DFT results

| Crystal | Symmetry | System | Method | Remark | Result |
|---|---|---|---|---|---|
| an O vacancy near the interface of amorphous Al2O3 on amorphous In3GaZn2O8 | - | 2.8 Å into the amorphous In3GaZn2O8 from interface 2, at a site bonded to 1 Ga + 1 In + 1 Zn, Fermi level at the VBM of amorphous In3GaZn2O8, against O2 molecules | HISS | one site in one model; includes a wider rearrangement of the stack; not converged with the cell's size; a lower structure may be missing; not checked against measurements | E_f (q = +2) -2.79 eV |
| 3C-SiC | F-43m | Hf on C's site, charge +2, Hf relaxed off the site, like an interstitial beside a vacancy, no free-carrier scattering, 1e20 defects/cm³ | PBEsol (partly with r²SCAN force constants) + T-matrix and Boltzmann transport | the same calculation in r2SCAN missed its lab check on dopants that give free carriers; may not be converged in the phonon mesh; from a small supercell, whose images affect the defect strongly | κ_lat at 300 K with the defects modeled as pure mass disorder 157 W/m-K |
| monoclinic ZrO2 | P21/c | Ir on Zr's site | HSE06 hybrid DFT | spin-orbit coupling matters here, and is left out; less sure for a partly filled d or f shell; a charge may not be stable; the carriers may be the host's own; the host's gap may be too narrow | triple donor level (3+/2+) above Ev 0.07 eV; triple donor level (3+/2+) below Ec 5.20 eV |
| reaction Ni(acac)2* → Ni(CH3C(O)CC(CH3)O)(acac)* + H* on Al/Ni-terminated NiAl(110) precovered with 21.9 Ni per nm² | - | 1.64 nm² cell, acac: acetylacetonate | harmonic transition-state theory on r²SCAN+rVV10//rev-vdW-DF2 | the same calculation in rev-vdW-DF2 missed its lab check on clean surfaces' barriers; may include the slab's own magnetism; the program warned about an electronic state; the surface itself rearranges; may be too fast, as any rise to the separated fragments isn't counted | lg(k_fwd/s⁻¹) at 200 °C 3.7; lg(k_fwd/s⁻¹) at 300 °C 5.3; lg(k_fwd/s⁻¹) at 400 °C 6.4 |
| InGaZnO4 (amorphous, low density, 5.53 g/cm³) | - | O atom (bonded to 2 In and 2 Zn; 3.26 Å from the defect) at an O vacancy (charge 0; the missing O was bonded to 3 In; nearest metals In at 1.8 Å, In at 2.3 Å, In at 2.3 Å, Ga at 3.6 Å and Zn at 3.6 Å) | r2SCAN meta-GGA | not checked against measurements; a learned potential made the glass; with the core hole its sign may differ | initial-state O 1s core-level shift (CLS) from the mean O binding energy in the defect-free film 0.42 eV; defect-induced initial-state shift in the O 1s binding energy of the same atom 0.21 eV |
| the gas-phase ion-pair formation e⁻ + Si(tBu)F3 → SiF3⁻ + tBu⁺ + e⁻ | - | - | B2GP-PLYP-D3(BJ)//ωB97X-D3(BJ) | not checked against measurements | thermochemical onset at 0 K 8.26 eV |
| OH overlayer on Rh(111) | - | A = 1.01 nm² | rev-vdW-DF2 | - | work function at a coverage of 1.0 per nm² 4.97 eV; mean Bader partial charge summed over each adsorbate, at 1.0 adsorbates per square nanometer -0.46 e; work function at a coverage of 4.0 per nm² 4.93 eV; mean Bader partial charge summed over each adsorbate, at 4.0 adsorbates per square nanometer -0.43 e; work function at a coverage of 7.9 per nm² 5.27 eV; mean Bader partial charge summed over each adsorbate, at 7.9 adsorbates per square nanometer -0.42 e |
| gas-phase reaction TiCl3(acac) → TiCl3 + acac | - | acac: acetylacetonato | a collision-limit estimate on ωB97M-V//PBE0-D3(BJ) | not checked against measurements; unsure, as CCSD(T) disagrees | upper limit of log10 k∞ (k∞ in s⁻¹) at 200 °C -17.5; upper limit of log10 k∞ (k∞ in s⁻¹) at 300 °C -10.9; upper limit of log10 k∞ (k∞ in s⁻¹) at 400 °C -6.2 |
| F/Cu(110) with 1.4 F atoms nm⁻² adsorbed on the originally clean surface | - | removal of one surface atom as Cu(g), cell area 0.72 nm² | r²SCAN+rVV10 | not checked against measurements; an upper bound | lowest-energy removal cost among the sites examined, any ligands taken off the surface 4.64 eV |
| gaseous In(OiPr)3 | - | name: triisopropoxoindium | ωB97M-V//ωB97X-D3(BJ) | - | In-centred 5s character of the orbital holding the additional electron in the structurally relaxed anion 35 %; In-centred 5p character of the orbital holding the additional electron in the structurally relaxed anion 29 %; O-centred 2p character of the orbital holding the additional electron in the structurally relaxed anion 24 %; C-centred 2p character of the orbital holding the additional electron in the structurally relaxed anion 4 %; proportion of the additional electron's orbital in the relaxed negative ion not described by the free atoms' occupied shells 4 %; excess-electron orbital RMS radius (optimised anion) 2.0 angstrom |
| reactant complex of the gas-phase reaction Ru(EtCp)(dmpd) + Si(OH)(NH2)3 → Ru(OSi(NH2)3)(EtCp) + Hdmpd | - | singlet; second reactant: a molecular model of a silanol on nitride; surface modeled: silicon nitride; Hdmpd: 2,4-dimethyl-1,3-pentadiene, dmpd: 2,4-dimethylpentadienyl | ωB97X-D3(BJ) | - | r(H–C) for the bond made in the reaction 2.41 angstrom; Mayer bond index of the H-C bond that the reaction creates 0.03 |
| Σ13 (111) twist grain boundary in diamond-cubic Si | - | - | HSE06 hybrid DFT | not checked against measurements; the cut leaves faces that lie above the crystal's plain ones | work of separation of the interface 2.75 J/m2 |
| amorphous multicomponent oxide with In, Ga and Zn cations in a mole ratio of 1:4:1 | - | O atom (bonded to 3 Ga and 1 Zn at 1.88 to 2.03 Å), pristine, quenched model 1 | LAK on r²SCAN geometries | such values missed their lab check; a learned potential made the glass | C_Q(¹⁷O) -2.51 MHz |
| aqueous cleavage of the Ti-N bond of Ti(NH2)3-NHTi(NH2)3 (a cluster model of a nitrogen-rich nitride of Ti) by HCl | - | adduct-free direct pathway, 1 M etchant as a preformed complex, 3 added explicit waters | r²SCAN-D4/SMD//B3LYP-D4 | this method missed its lab check; the change with temperature is unreliable; the metal has fewer neighbors than in many solids, so may react far more easily than its film; the metal may hold too few waters; ωB97M-V's barriers on metals are below measured ones; forms with a further bridge, which can be much lower, were left out | common logarithm of the transition-state theory (TST) rate per bond per second with 1 molar pre-associated etchant at 80 °C 5.0 |
| halite-type Al0.75Sc0.25N with gallium replacing 8.33% of the host cations | - | unstressed, disorder represented by a single Al32Sc12Ga4N48 quasirandom cell | HSE06 on r²SCAN+rVV10 geometries | the same calculation in r2SCAN+rVV10 missed its lab check | energy relative to the wurtzite phase 210.3 meV per formula unit |
| Si3N4 on the polar planes of Al0.25Ga0.75N | - | mean line of the regular Si atoms inside the amorphous Si3N4 in a stack | r²SCAN ΔSCF on HSE06 geometries | one small model of the interface | EB(Si 2p) vs. Al0.25Ga0.75N VBM, calibrated on one measured line 100.35 eV |
| layered hexagonal (held flat) GaN with Be on 8.33% of the cation sites and O on 8.33% of the anion sites | - | stress-free, one quasi-random Ga44Be4N44O4 cell | r²SCAN+rVV10 | not checked against measurements | energy relative to the wurtzite phase 436.9 meV per formula unit |
| α-AlF3(01-12) with one added AlF3 unit | - | ligand transfer F* + BCl3 → Cl* + BFCl2, which hands Cl to the added Al atom (originally bonded to 5 F; already with 2 Cl in place of as many F), 1.92 nm² cell | RPBE//r²SCAN+rVV10 | not checked against measurements; other bonds change too | energy change from the separated reactants to the products as adsorbed, desorption not included 0.78 eV |
| hexagonal BN | - | complex of a nitrogen monovacancy and a hydrogen interstitial, at the measured lattice, charge +1, spin 1/2, about Cs symmetry, nucleus: H with 1 B at 1.22 Å, part of the defect, 2.07 Å from the atom with the most spin | HSE06 hybrid DFT | this charge is never the stable one | eigenvalue of A(¹H) closest to zero 147 MHz; middle principal ¹H HFC value by magnitude 151 MHz; largest-magnitude eigenvalue of A(¹H) 190 MHz |
| polar Pca2₁ phase of HfO2 with 12.5 cat.% Bi and compensating vacancies on 3.12% of O sites | - | cell relaxed to zero stress, single Hf28Bi4O62 SQS, all units switched together via the tetragonal structure | r2SCAN meta-GGA | the same calculation in r2SCAN+rVV10 missed its lab check; real films switch at far lower fields | Ec,int from the path's maximum slope, forward direction 12.3 MV/cm; homogeneous-switching coercive field from the path's steepest slope, backward 12.7 MV/cm |
| wurtzite-type AlN with zinc substituted on 16.7% and hafnium on 16.7% of the cation sites | - | unstressed, disorder represented by a single Al32Zn8Hf8N48 quasirandom cell | HSE06 hybrid DFT | not checked against measurements | a-axis length 3.221 angstrom; c-axis length 5.054 angstrom |
| Ir3Ge7 | #229 | after r2SCAN structural relaxation | LAK | its Fermi surface is small, so slight doping could change this greatly | ⟨vF⟩ 3.69 ×10⁵ m/s |
| the gas-phase reaction HfCpCl3 + SiH3NHSiH3 → Hf(N(SiH3)2)CpCl2 + HCl | - | second reactant: a molecular model of an imide bridge; surface modeled: silicon nitride | r²SCAN-D4//ωB97X-D3(BJ) | not checked against measurements | ΔH of reaction at 298 K 69.3 kJ/mol |
| amorphous multicomponent oxide with In, Ga and Zn cations in a mole ratio of 4:1:1 | - | O atom (bonded to 4 In; 3.94 Å from the defect) at interstitial H (charge -1; as H on metal; nearest metals In at 1.8 Å, In at 1.9 Å, Zn at 3.1 Å, In at 3.3 Å and Ga at 3.3 Å) | HSE06 on r²SCAN geometries | such values missed their lab check; a learned potential made the glass; usually not the lowest form at this charge | C_Q(¹⁷O) -2.02 MHz |